A surface Rh atom (bonded to 9 Rh, and to F of the adsorbate; level with the adsorbate-free surface's top heavy atom; one of 6 alike) beside reacted XeF2 (split into Xe (on Rh) and 2 × F (on Rh)) on pristine rhodium (111) substrate (coverage 1.01 per nm²) was studied in r2SCAN+rVV10 (remark: other products may be lower), where its smallest bonded Rh–Rh distance equals 2.60 Å, its upper end of the Rh–Rh bond-length range equals 2.75 Å and its surface–adsorbate Rh–F bond length equals 2.24 Å.
Within B2GP-PLYP-D3(BJ)//ωB97X-D3(BJ), dissociative electron capture by gaseous SO(OH)₂ to give S(OH)₂ + O⁻ (parent molecule: sulfurous acid) (remark: not checked against measurements) is found to have a 0 K thermochemical threshold energy of 3.49 eV.
the reaction Cu(hfac)2(g) + 3 Al(CH3)3(g) → CuAl(s) + 2 Al(hfac)(CH3)2(g) + 5 CH3(g) (hfac: hexafluoroacetylacetonate) was studied in rev-vdW-DF2 (remark: this method missed its lab check, putting depositions too far uphill), where its electronic reaction energy ΔEr equals 3.60 eV, its free energy change of the reaction at 200 °C, 1 bar of each gas equals 1.44 eV, its free energy change of the reaction at 300 °C, 1 bar of each gas equals 1.06 eV and its free energy change of the reaction at 400 °C, 1 bar of each gas equals 0.69 eV.
Interstitial Ta in monoclinic HfO2 (P21/c) (net spin 0 μB at charge +5 and 1 μB at charge +4) was studied in DFT (r2SCAN) (remark: the same atoms are lower as another defect; an unsure charge correction; this method missed its lab check), where its (4+/5+) thermodynamic transition level above the valence band edge equals 1.50 eV and its (4+/5+) thermodynamic transition level below the conduction band edge equals 3.08 eV.
Within r2SCAN + T-matrix and Boltzmann transport, an arsenic interstitial (Asᵢ) in cubic BN (charge -1, no free-carrier scattering, 1e20 defects/cm³, 300 K, relaxation-time approximation) (remark: this method missed its lab check on dopants that give free carriers; the defect's scattering is probably a little low) is found to have a phonon frequency at 50% cumulative lattice thermal conductivity of 5.3 THz and a mean free path below which phonons carry 50% of the heat of 300 nm.
Within PBE0-D3(BJ), gaseous ZnF is found to have a d(Zn-F), centre to ligand of 1.776 Å, an IAO partial charge of the central Zn atom of 0.84 e and a central-atom Zn charge from Bader charge analysis of 0.71 e.
Within PBEsol ΔSCF on r2SCAN geometries, As on Si's site next to S on O's site in α-quartz SiO2 (P3221) (charge +1, atom: O with 1 Si at 1.68 Å and 1 As at 1.69 Å, 1.7 Å from the defect) (remark: such values missed their lab check) is found to have a ΔBE(O 1s) vs. defect-free bulk of 1.61 eV.
A Zn atom (bonded to 3 O and 1 H; to 4 O without the defect; 1.72 Å from the defect) at an O vacancy holding one H (charge +1; as H on metal; the missing O was bonded to 1 In, 1 Ga and 1 Zn; nearest metals Zn at 1.8 Å, Ga at 2.0 Å, In at 2.7 Å, Zn at 3.3 Å and Zn at 3.4 Å) in amorphous phase of In-Ga-Zn-O with 5:1:6 cation stoichiometry was studied in LAK on r2SCAN geometries (remark: such values missed their lab check; a learned potential made the glass), where its C_Q(⁶⁷Zn) equals -25.7 MHz.
Within ωB97M-V//ωB97X-D3(BJ), the ligand-exchange pathway from TiF₄ + Zn(C₂H₅)₂ to Ti(C₂H₅)F₃ + Zn(C₂H₅)F in the gas phase is found to have a quantum tunnelling correction factor at 100 °C from the Eckart model for the highest transition state of 1, a quantum tunnelling correction factor at 200 °C from the Eckart model for the highest transition state of 1, a quantum tunnelling correction factor at 300 °C from the Eckart model for the highest transition state of 1 and a quantum tunnelling correction factor at 400 °C from the Eckart model for the highest transition state of 1.
the electron-induced dipolar dissociation of gaseous CHF₂CHF₂ into H⁻ and CHF₂CF₂⁺ (parent molecule: 1,1,2,2-tetrafluoroethane) was studied in B2GP-PLYP-D3(BJ)//ωB97X-D3(BJ) (remark: not checked against measurements), where its 0 K thermochemical threshold energy equals 12.72 eV.
The reaction ethanedithiol → C2H5S2* + H* (ethanedithiol = 1,2-ethanedithiol) on clean (110) surface of tungsten (1.13 nm² cell) was studied in rev-vdW-DF2//r2SCAN+rVV10 (remark: not checked against measurements), where its adsorbed-product state energy with respect to the isolated reactants equals -4.35 eV.
Cu on Zn's site next to F on O's site in wurtzite ZnO (P63mc) (charge +1, spin 1/2, about Cs symmetry, nucleus: Cu with 3 O at 1.87 to 1.90 Å, part of the defect and with the most spin) was studied in PBEsol on HSE06 geometries (remark: not checked against measurements), where its copper-63 quadrupolar coupling constant equals 31.2 MHz.
Within r2SCAN+rVV10, the reaction Si3H8(g) → Si2H5* + SiH3* (dissociative adsorption) at the two atoms of one dimer (bare Ge and bare Ge) on hydrogen-passivated (2×1) reconstruction of the silicon (001) surface, outside the reaction site (2.36 nm² cell) (remark: this method missed its lab check on barriers) is found to have a barrier height referenced to the adsorbed state of 0.40 eV, a transition-state energy relative to the separated reactants of -0.16 eV, a reverse activation barrier Ea(rev) of 2.15 eV and an overall energy barrier (largest rise from any state to a later one) of 0.40 eV.
Within rev-vdW-DF2//r2SCAN+rVV10, the etch step (*Si)SiF3 + F(g) → *Si• + SiF4(g) (F• breaking the last Si-Si back bond; once the site has reacted with 2 HF) on Si(100)-(2×1) passivated with one H per dimer atom (two per dimer) (1.18 nm² cell) (remark: r2SCAN+rVV10 missed its lab check on barriers; its electronic state is in doubt; no saddle was found; semilocal DFT tends to lower or remove radicals' barriers) is found to have an overall activation energy with desorption included, taken as the largest climb from any state to a later one of 0.25 eV.
Within vdW-DF2, SiHCl₃ on clean NiAl(110) (coverage 1.08 per nm², reacted: split into SiHCl2 (on Ni) and Cl (on Al and Ni), 1 Si-Cl bond opened) (remark: the same calculation in r2SCAN+rVV10 missed its lab check; other products may be lower) is found to have an adsorption energy with surface reaction, referenced to the gas-phase molecule (exothermic negative) of -0.66 eV.
AlClI₂(ads) on CoAl(110) with Al/Co termination was studied in detailed balance with unit sticking on optB88-vdW//rev-vdW-DF2 (remark: the same calculation in rev-vdW-DF2 missed its lab check on binding energies; an adsorbate has partly split; some starts fell apart, so it may be short-lived), where its log10 k_des(200 °C) in s⁻¹ equals -17.0, its log10 k_des(300 °C) in s⁻¹ equals -11.0 and its log10 k_des(400 °C) in s⁻¹ equals -6.8.
The reaction Ge (adatom) + Ga (top layer) → Ge (top layer) + Ga (adatom) (an adatom's exchange into the top layer) on clean (10-10) surface of GaN (1.32 nm² cell) was studied in HSE06-D3(BJ)//r2SCAN+rVV10 (remark: not checked against measurements), where its energy of reaction equals -0.52 eV.
the gas-phase dissociation InMe2(StBu) → InMe(StBu) + CH3 was studied in B2GP-PLYP-D3(BJ)//ωB97X-D3(BJ) (remark: not checked against measurements), where its bond dissociation energy at 0 K equals 2.57 eV.
gaseous AlMe(OH)2 (name: dihydroxo(methyl)aluminium) was studied in B2GP-PLYP-D3(BJ)//ωB97X-D3(BJ) (remark: not checked against measurements; the ion is at best metastable), where its adiabatic electron affinity equals -0.13 eV and its VDE of the anion equals 0.66 eV.
Within rev-vdW-DF2, the reaction SiH3SiH2SiH2* → SiH3SiH2* + SiH2* on Sc/Si-terminated ScSi(010) (axes c < a < b) is found to have a Si–Si separation in the transition state of the bond undergoing scission of 2.84 Å, a magnitude of the imaginary vibrational wavenumber at the saddle point, slab kept rigid of 132 cm-1, a Bader charge on the adsorbate in the transition state (net) of -1.54 e and a ΔZPE‡ (forward) of -0.06 eV.
Within r2SCAN+rVV10, epitaxial Co strained to the in-plane lattice of Ag(110) (3 monolayers) (remark: two layers have merged into one denser, buckled layer) is found to have a work function, φ of 4.73 eV, a nearest-neighbour distance between first-layer atoms and substrate Ag atoms of 2.67 Å, a Bader atomic charge averaged over the first layer of 0.09 e, an absolute Hirshfeld spin moment per atom of the top layer of 2.05 μB and a surface d-band center vs. EF, top layer of -1.98 eV.
Within DD-RSH-CAM, zirconium substituting for niobium (Zr_Nb) in B-Nb₂O₅ (remark: this charge state isn't settled) is found to have a nearest-neighbor Zr-O distance (charge state +1) of 1.95 Å, a displacement of Zr from the lattice site in charge state +1 of 0.21 Å, a nearest-neighbor Zr-O distance (charge state 0) of 1.97 Å, a displacement of Zr from the lattice site in charge state 0 of 0.23 Å, a nearest-neighbor Zr-O distance (charge state -1) of 1.92 Å and a displacement of Zr from the lattice site in charge state -1 of 0.03 Å.
The etch step (*N)2SiF2 + H2O(g) → (*N)SiF2(OH) + *NH (H2O breaking the Si-N back bond; once the site has reacted with 1 HF; the site also has a dative bond to *NH2) on β-Si₃N₄(0001) passivated by 6.0 NH₂ and 6.0 NH per nm² (1.50 nm² cell) was studied in ωB97M-V//r2SCAN+rVV10 (remark: not checked against measurements; other bonds change too), where its E_rxn at the lowest-energy site found, separated reactants → product equals -1.25 eV.
Within RPBE, a single iridium atom on the (100) face of copper (remark: the same calculation in r2SCAN+rVV10 missed its lab check on barriers) is found to have an activation energy for adatom hopping along the easiest direction of 1.103 eV and a surface exchange barrier of 0.593 eV.
The (211) surface plane of ZrC (Fm-3m, #225) (15.4 Å slab, relaxed in the 1×1 cell, a cut that shares one atomic plane's atoms between the two sides, with C outermost on one side and Zr on the other, on the side cut with C outermost, for the Zr atom 1.74 Å below the outermost atom) was studied in DFT (r2SCAN) (remark: may depend on the slab's thickness; a molecule has left the face, so the crystal has begun to decompose; r2SCAN probably overstates the clean faces' magnetism), where its out-of-plane displacement Δz from the bulk site (positive outward) equals -0.20 Å, its in-plane displacement from the bulk position equals 0.04 Å, its Bader charge equals 1.93 e, its minimum Zr-C distance equals 2.16 Å and its atomic moment μat equals 0.00 μB.
a single gas-phase pair of neutral Ar and Hg atoms (lowest electronic state found, the interaction energy over the bare nuclei's repulsion) was studied in scalar-relativistic r2SCAN (remark: not checked against measurements), where its interatomic screening function at 0.7 Å separation equals 0.0229, its interatomic screening function at 0.8 Å separation equals 0.0157, its interatomic screening function at 0.9 Å separation equals 0.0110, its interatomic screening function at 1 Å separation equals 0.00786, its interatomic screening function at 1.1 Å separation equals 0.00572 and its interatomic screening function at 1.2 Å separation equals 0.00421.
Within r2SCAN+rVV10, a Hf atom (bonded to 4 Cl, and to 2 O of the surface) of intact adsorbed HfCl4 on non-crystalline InGaZnO₄ carrying 6.9 OH per nm² of surface (coverage 0.86 per nm²) (remark: one small patch, and a learned potential made the glass; the surface is metastable, as it has a lower form; a bond of the surface opens) is found to have a smallest bond length d(Hf–Cl) of 2.39 Å, a largest bonded Hf–Cl distance of 2.54 Å, a min. Hf-O bond length (to surface) of 1.99 Å, a max. Hf-O bond length (adsorbate-substrate) of 2.20 Å and a vertical position with respect to the top non-H surface atom prior to adsorption of 0.0 Å.
Within r2SCAN-D4//ωB97X-D3(BJ), the gas-phase conversion of ZrCl₄ to Zr(SiCl₃)Cl₃ via silylation by SiHCl₃ with release of HCl (remark: not checked against measurements; the saddle lies below the separated products) is found to have an enthalpy of the singlet transition state relative to the separated reactants at 298 K of 181.5 kJ/mol.
Within ωB97M-V//PBE0-D3(BJ), the gas-phase reaction YCp2Cl → YCp2 + Cl (remark: not checked against measurements) is found to have a bond dissociation energy at 298 K (as an enthalpy) of 544.8 kJ/mol, a ΔrG (298 K, 1 bar) of 507 kJ/mol, a ΔrG (500 K, 1 bar) of 481 kJ/mol and a ΔrG (700 K, 1 bar) of 454 kJ/mol.
Within rev-vdW-DF2, bilayer MoSe₂ (0° twist, sliding from AbA BcB to AbA CaC) (at +2% biaxial strain, sites lettered from the bottom, anions in capitals) (remark: not checked against measurements) is found to have an a (constrained to the lattice constant of an identically strained monolayer) of 3.360 Å, a change in the electrostatic potential rise from the vacuum below to the vacuum above of 124.9 mV, a magnitude of ΔP_2D/2 on switching (out-of-plane dipole per unit area) of 0.553 pC/m, a second-order 2D elastic constant C11 of a single sheet of 99.3 N/m and a second-order 2D elastic constant C12 of a single sheet of 22.4 N/m.
Within scalar-relativistic MP2, a single gas-phase pair of neutral Tc and Tl atoms (lowest electronic state found, relative to the separate atoms) (remark: not checked against measurements; lacks spin-orbit coupling, which matters here) is found to have a potential energy of interaction with the atoms 1.8 Å apart of 9.343 eV, a potential energy of interaction with the atoms 2 Å apart of 3.521 eV, a potential energy of interaction with the atoms 2.2 Å apart of 0.952 eV and a potential energy of interaction with the atoms 2.4 Å apart of -0.163 eV.
Within r2SCAN-D4/SMD//B3LYP-D4 with 12 explicit outer waters, the aqueous equilibrium [Ru(H2O)6]³⁺ + C5HF6O2⁻ ⇌ [Ru(C5HF6O2)(H2O)4]²⁺ + 2 H2O (ligand, in any protonation state: hexafluoroacetylacetonate) (remark: the same calculation in ωB97M-V/SMD missed its lab check; the method's mean absolute error on like measurements is 1.9 log units) is found to have a log₁₀ K_bind (25 °C) of 11.1.